Compound; Space group; System; Functional; ΔE_f [eV]
Nb2CAs MAX phase; -; neutral As vacancy (V_As), at the As-rich extreme; r2SCAN; 2.37
Ru2Si; Pnma; neutral Ru vacancy, site 4c at 0.17 0.25 0.57, Ru-rich; r2SCAN; 1.65
CoBa2B6O12; R-3; neutral O vacancy (V_O), Wyckoff site 18f, x = 0.05, y = 0.21, z = 0.41, O-rich chemical potential; r²SCAN+U; 6.06
BaAgSb; P63/mmc; neutral Ag vacancy, Ag-rich; r²SCAN+rVV10; 0.22
Ti4GeSi7; P-1; neutral Ge vacancy, Ge-rich; r2SCAN; 0.46
TaLa3O7; P-1; neutral Ta vacancy (V_Ta), Wyck. 1b, frac. coords. 0 0 0.5, Ta-rich environment; r2SCAN; 16.03
AsPO5; P212121; neutral P vacancy (V_P), at the P-rich extreme; r2SCAN; 12.68
Cu2Lu2O5; Pna21; neutral Lu vacancy (V_Lu), Wyckoff 4a, (x, y, z) = (0.21, 0.22, 0.33), Lu-rich chemical potentials; r2SCAN; 11.13
M'-TaYO4; P2/c; neutral Ta vacancy (V_Ta), at the Ta-rich extreme; r2SCAN; 14.83
BiGa2AlB4O12; C2; neutral B vacancy (V_B), 4c site (0.22, 0.28, 0.06), under B-rich conditions; r2SCAN; 9.14
AlPtCa; Pnma; neutral Ca vacancy (V_Ca), at the Ca-rich extreme; r2SCAN; 2.65
2H-SnS2; P-3m1; neutral S vacancy (V_S), at the S-rich extreme; r²SCAN+rVV10; 2.24
Y2Ge2O7; P43212; neutral Ge vacancy, Ge-rich; r2SCAN; 9.35
V4FeMnO12; C2; neutral Fe vacancy (Vac_Fe), at the Fe-rich extreme; r²SCAN+U; 2.97
orthorhombic TaBiO4; -; neutral O vacancy (V_O), 8e (0.08, 0.1, 0.91), O-rich environment; r2SCAN; 4.39
ZrP2; Pnma; neutral Zr vacancy (V_Zr), at the Zr-rich extreme; r2SCAN; 5.03